According to HSE12s, the (100) surface of Ni₈P (space group I4/mmm) (10.9 Å thin film) (remark: doubtful: it includes the strain energy of another functional's geometry) has an E_surf of 0.4 J/m2.
At the r2SCAN+rVV10 level, the (10-11) surface of As₂LaZn₂ (space group P-3m1) (9.7 Å thin film) shows a work function of 3.3 eV.
According to PBEsol, BaCrO₇P₂ (space group P-1) has a heat of formation of -2.4 eV per atom.
At the LDA level, a boron-on-carbon substitution (BC) in C₆Ca (space group P6₃/mmc) (8.33% B substitution) shows a DOS within ~0.4 eV of E_F of 0.206 states/eV per atom.
According to PET-OMat-S (machine-learned potential), the (110) surface of HfTiCu (space group I4mm) (6.4 Å film) has an E_surf of 1.8 J/m2.
According to GAM, neutral nitrogen on the carbon site (NC) (site 2 of 2) in C₄NNb₅ (space group R-3m) (40-atom simulation cell, with respect to the elemental phases) (remark: doubtful: it includes the strain energy of another functional's geometry) has an energy of formation of -0.8 eV.
According to r2SCAN+D3(BJ), a selenium-on-tellurium substitution (SeTe) (site 4 of 4) in GeTe₄Ti (space group Cmc2₁) (1 of 24 replaced) has a substitution energy E_sub of -0.4 eV.
At the LDA (VWN) level, NaLiTa2S4 (space group P-3m1) shows a computed smallest direct gap of 1.462 eV.
At the r²SCAN level, Br₆K₅Rb (space group Cm) shows a Debye temperature Θ_D from the average sound velocity of 163.1 K.
At the r²SCAN level, Si₅Sn₃ (space group P3m1) (remark: doubtful) shows a DOS within ~0.4 eV of E_F of 0.151 states/eV per atom.
At the r²SCAN level, Te substituting for As in InAl3N3As (space group Pm) (1 in 4) shows a lattice parameter a of 5.436 Å, a cell parameter along the b axis of 3.399 Å, a unit-cell edge length c of 6.258 Å, an average nearest-neighbor distance at the 4-coordinate dopant site of 2.590 Å and an atomic volume change ΔΩ/Ω_0 of 2.752 %.
At the HSE06 level, Nb₅Ru₆Ta (space group Immm) shows a computed energy band gap of 0.0 eV.